Simulation summary

Compound, Space group, Functional, Energy of formation [eV per atom]
CuZn₂AlSe₄, "I4̄, no. 82", DFT-r2SCAN, -0.8
Cu₂HgSiSe₃S, "Cm, no. 8", r²SCAN+rVV10, -0.4
HfTiN, "Cmmm, no. 65", DFT-r2SCAN, -1.4
ZnBeTe₂, "P4̄m2, no. 115", r²SCAN+rVV10, -0.5
MnGe₂Se₄, "Cm, no. 8", r²SCAN+rVV10, -0.4
LiTaWO₆, "R3, no. 146", r²SCAN+rVV10, -2.7
Th₃Ni₃Ge₄, "I4̄3d, no. 220", DFT-r2SCAN, -0.7
tetragonal Sr₂CaWO₆, -, DFT-r2SCAN, -3.0
PdRh2Se4, Fd-3m, r²SCAN+rVV10, -0.5
Mg₃TeSe₂, "Cc, no. 9", DFT-HSE06, -1.3
La2NiIrO6, P21/c, r²SCAN+U, -2.5
Mg₁₅HgTe₈S₈, "C2, no. 5", HSEsol, -1.2